First-principles data

PET-MAD-S 1.6 (machine-learned potential) run on Ga2AlBSb4 (R3m) finished: bulk modulus = 57 GPa
PET-MAD-S 1.6 (machine-learned potential) run on orthorhombic Hg4MgZnSe4Te2 (C222) finished: bulk modulus = 46 GPa